First-principles data

With r2SCAN+rVV10, we obtain for C4H16Cl2N2O10 [P2_1/c] a formation energy of -0.41 eV atom⁻¹.